Simulation summary

## tetragonal In2 Sc1 Sr1 (P4/mmm)
r2SCAN results
imaginary part of the interband dielectric function at 0.5 eV: 44
imaginary part of the interband dielectric function at 0.75 eV: 33
imaginary part of the interband dielectric function at 1 eV: 22
imaginary part of the interband dielectric function at 1.25 eV: 19
imaginary part of the interband dielectric function at 1.5 eV: 20
imaginary part of the interband dielectric function at 2 eV: 21

## Ba3Ni(CN)3 (P63/m)
r2SCAN results
imaginary part of the interband dielectric function at 0.5 eV: 1.3
imaginary part of the interband dielectric function at 0.75 eV: 0.80
imaginary part of the interband dielectric function at 1 eV: 2.9
imaginary part of the interband dielectric function at 1.25 eV: 14
imaginary part of the interband dielectric function at 1.5 eV: 16
imaginary part of the interband dielectric function at 2 eV: 7.9

## tetragonal Hf1 Mn2 Si2 (I4/mmm)
r2SCAN results
imaginary part of the interband dielectric function at 3 eV: 12
imaginary part of the interband dielectric function at 5 eV: 10

## Ca4ScHf3As8 (R-3m)
r2SCAN results
imaginary part of the interband dielectric function at 3 eV: 5.6
imaginary part of the interband dielectric function at 5 eV: 11

## hexagonal Al1 P2 Ti6 (P-62m)
r2SCAN results
imaginary part of the interband dielectric function at 3 eV: 15
imaginary part of the interband dielectric function at 5 eV: 8.4

## monoclinic Co2 Hf8 Mn1 (C2/m)
r2SCAN results
imaginary part of the interband dielectric function at 3 eV: 20
imaginary part of the interband dielectric function at 5 eV: 9.5

## orthorhombic Ba8 Pd2 Pt1 Rh1 (Cmmm)
r2SCAN results
imaginary part of the interband dielectric function at 3 eV: 6.8
imaginary part of the interband dielectric function at 5 eV: 2.7

## Ta3V3Ir2 (Pmm2)
r2SCAN results
imaginary part of the interband dielectric function at 0.5 eV: 88
imaginary part of the interband dielectric function at 0.75 eV: 75
imaginary part of the interband dielectric function at 1 eV: 56
imaginary part of the interband dielectric function at 1.25 eV: 42
imaginary part of the interband dielectric function at 1.5 eV: 41
imaginary part of the interband dielectric function at 2 eV: 40

## ScAl5 (Cmmm)
r2SCAN results
imaginary part of the interband dielectric function at 0.5 eV: 82
imaginary part of the interband dielectric function at 0.75 eV: 63
imaginary part of the interband dielectric function at 1 eV: 52
imaginary part of the interband dielectric function at 1.25 eV: 47
imaginary part of the interband dielectric function at 1.5 eV: 52
imaginary part of the interband dielectric function at 2 eV: 40

## tetragonal Al5 Ir4 Pt1 (P4/mmm)
r2SCAN results
imaginary part of the interband dielectric function at 0.5 eV: 37
imaginary part of the interband dielectric function at 0.75 eV: 41
imaginary part of the interband dielectric function at 1 eV: 49
imaginary part of the interband dielectric function at 1.25 eV: 25
imaginary part of the interband dielectric function at 1.5 eV: 18
imaginary part of the interband dielectric function at 2 eV: 11

## Ca2Rh5Ga2Sb (P4/mbm)
r2SCAN results
imaginary part of the interband dielectric function at 0.5 eV: 43
imaginary part of the interband dielectric function at 0.75 eV: 22
imaginary part of the interband dielectric function at 1 eV: 23
imaginary part of the interband dielectric function at 1.25 eV: 27
imaginary part of the interband dielectric function at 1.5 eV: 26
imaginary part of the interband dielectric function at 2 eV: 17

## monoclinic Ga1 Pd4 Sc1 (C2/m)
r2SCAN results
imaginary part of the interband dielectric function at 0.5 eV: 28
imaginary part of the interband dielectric function at 0.75 eV: 44
imaginary part of the interband dielectric function at 1 eV: 36
imaginary part of the interband dielectric function at 1.25 eV: 28
imaginary part of the interband dielectric function at 1.5 eV: 21
imaginary part of the interband dielectric function at 2 eV: 18

## orthorhombic Ir2 Ru1 Zr3 (Cmmm)
r2SCAN results
imaginary part of the interband dielectric function at 0.5 eV: 48
imaginary part of the interband dielectric function at 0.75 eV: 31
imaginary part of the interband dielectric function at 1 eV: 20
imaginary part of the interband dielectric function at 1.25 eV: 18
imaginary part of the interband dielectric function at 1.5 eV: 19
imaginary part of the interband dielectric function at 2 eV: 23

## Ca2AuIn (P4/mmm)
r2SCAN results
imaginary part of the interband dielectric function at 3 eV: 7.1
imaginary part of the interband dielectric function at 5 eV: 3.8

## tetragonal Ga4 La2 Mg1 Ni3 (P-4m2)
r2SCAN results
imaginary part of the interband dielectric function at 3 eV: 11
imaginary part of the interband dielectric function at 5 eV: 7.4

## trigonal ordered Cs0.5K0.5HgSb (P-3m1)
r²SCAN+rVV10 results
imaginary part of the interband dielectric function at 3 eV: 12
imaginary part of the interband dielectric function at 5 eV: 3.0